Simulation summary

BN (F-43m), defect pair of a missing B atom and a missing N atom, charge +1, spin 1/2, about Cs symmetry, nucleus: B with 4 N at 1.50 to 1.60 Å, 3.04 Å from the atom with the most spin, mean of 2 alike by PBEsol on HSE06 geometries -> isotropic ¹¹B hyperfine coupling constant -3.47 MHz, b(¹¹B) (A∥ = a + 2b) 0.68 MHz, e²qQ/h for ¹¹B -0.89 MHz, Voronoi atomic spin population ρ 0.000 electrons